Calculated properties

GaN, vacant Ga site complexed with N-site As, spin-polarized, total moment 1 μB at charge state -2 and 0 μB at charge state -3
functional: r2SCAN
remark: one charge would lose its carrier to a band; this method missed its lab check
(3−/2−) level relative to the valence band maximum: 2.53 eV
(3−/2−) level's depth below the conduction band minimum: -0.17 eV

dissociation of adsorbed BBB into B2* and B* on Si-terminated TaSi2(10-12)
functional: harmonic transition-state theory on rev-vdW-DF2
remark: this method missed its lab check on barriers; the surface itself rearranges; the saddle has no imaginary mode on a rigid slab
log10 of the forward rate constant in s⁻¹ at 200 °C: 8.7
log10 of the forward rate constant in s⁻¹ at 300 °C: 9.4
log10 of the forward rate constant in s⁻¹ at 400 °C: 9.9

clean W(110) surface, bis(ethylbenzene)molybdenum adsorbed on a full inhibitor layer of (dimethylamino)trimethylsilane (bound by SiMe3(NMe2) → SiC5H14N* + ½ H2; 2.0 per nm²), less one molecule per cell,, supercell area 1.48 nm², p_gas = 10 Pa
functional: transition-state theory on r2SCAN+rVV10
remark: not checked against measurements; a structure isn't fully relaxed; with estimated vibrations
log10 of the equilibrium fractional coverage by the intact molecule at 250 °C, ignoring reactions: 0.0

Ge(001) 2×1 surface without co-adsorbates, reaction GeH3* → GeH2* + H* (decomposition of an adsorbed fragment; the group's H moves to a surface Ge atom that is bonded to its site, and its Ge atom bonds to a surface Ge atom that is bonded to its site) at neighbouring atoms of two dimers in one row (Ge-GeH3 and Ge-H), 2.56 nm² surface cell
functional: r2SCAN+rVV10
remark: a state with two lone dangling bonds may have a lower, spin-polarized form
change in zero-point energy on reaction: -0.01 eV

CaPtSi (P2_13, no. 198), geometry optimized at the r²SCAN level
functional: r2SCAN+SOC
G/A (ballistic) across (001): 0.178 ×10¹⁵ S/m²
G/A (ballistic) across (110): 0.195 ×10¹⁵ S/m²
G/A (ballistic) across (111): 0.204 ×10¹⁵ S/m²

the gas-phase reaction SnF4(py) → SnF4 + pyridine, py: pyridine
functional: PBE0-D3(BJ)
remark: not checked against measurements
bond dissociation enthalpy at 298 K: 122.2 kJ/mol
ΔrS(298 K, 1 bar): 152 J/(mol K)

α-cristobalite SiO2 (101) with silanol number αOH = 4.9 nm⁻² (single silanols), C atom (in C4H11O2Si; bonded to 2 H and 2 C) of the adsorbed product of the step O-Si(nPr)(OMe)2* + H2O → O-Si(nPr)(OH)(OMe)* + MeOH (earlier: Si(nPr)(OMe)3 binds at O-H and loses OMe as MeOH), at a coverage of 0.61/nm²
functional: r2SCAN ΔSCF on r2SCAN+rVV10 geometries
remark: its lab check passed, but had no case like this; the product may have lower forms
carbon 1s ionisation energy referred to the adsorbate-free surface's vacuum level after calibration against a single measured line: 290.39 eV

amorphous HfO2 surface with an F coverage of 6.7 nm⁻², reaction Hf* + 4 F* + PMe3(g) → Hf vacancy + HfF4(PMe3)(g) at a top Hf atom (originally bonded to 5 F and 1 O), 1.19 nm² surface cell
functional: RPBE//r2SCAN+rVV10
remark: not checked against measurements; one patch of a glass that a learned potential made; the surface is metastable, as it has a lower form
overall reaction energy, normalised to the number of atoms removed: 0.94 eV

the gas-phase ligand exchange WOF4 + Si2H6 → WH(O)F3 + SiH3SiH2F
functional: ωB97M-V//ωB97X-D3(BJ) (ωB97X-V for some structures)
Eckart tunnelling correction κ for the highest-energy TS at 100 °C: 1
Eckart tunnelling correction κ for the highest-energy TS at 200 °C: 1
Eckart tunnelling correction κ for the highest-energy TS at 300 °C: 1
Eckart tunnelling correction κ for the highest-energy TS at 400 °C: 1

bare β-Si3N4(0001), Cl atom (bonded to Si) of intact adsorbed SiCl4, coverage 0.67 per nm²
functional: PBEsol ΔSCF on r2SCAN+rVV10 geometries
remark: its lab check passed, but had no case like this; the surface is metastable, as it has a lower form; at best metastable, as a reacted form is lower; less sure, as electrons probably drifted into a level that the hole pulls down
chlorine 2p3/2 ionisation energy referred to the adsorbate-free surface's vacuum level after calibration against a single measured line: 205.81 eV

gas-phase ion-pair formation e⁻ + SiH3(hmds) → SiH2(hmds)⁺ + H⁻ + e⁻, hmds: bis(trimethylsilyl)amido
functional: ωB97M-V//ωB97X-D3(BJ)
remark: not checked against measurements
thermochemical threshold Eth(0 K): 9.03 eV

amorphous sp²-bonded BN, reaction B-N + NH3 → B-NH2 + H-N of one molecule with one B-N bond, at one 1.5 Å bond picked as typical, with the attacked B bonded to 3 N, and the leaving N to 3 B at angles of 114° and 115° to the bond
functional: rev-vdW-DF2 on r2SCAN+rVV10 geometries
remark: barely checked against measurements; the glass is a bond-switching model; other bonds change too; probably about 0.2 eV too low, to judge by coupled cluster on molecules; the highest of 2 saddles; includes the molecule's move from another atom, where it may react more easily
energy barrier relative to the most stable pre-reaction complex at the bond: 1.89 eV